Crystal & System & Method & Remark & Total IR intensity of their stretching modes after the reaction step (electric field normal to the surface) [km/mol] \\
\hline
otherwise H-covered Si(110) & those unreacted Si-H bonds that were held in place (8 per cell) around the step SiH3* → SiH* + H2(g) (at two bonded surface atoms (Ge-SiH3 and Ge-H)), 1.3 nm² cell & finite-field PBEsol & not checked against measurements; the product may have lower forms; each bond is taken as a local mode & 40 \\